Calculated properties

* PdSi (P4/nmm): r²SCAN Pd 4d projected DOS at the Fermi level (states/eV per Pd atom) 0.15, Si 3p projected DOS at the Fermi level (states/eV per Si atom) 0.22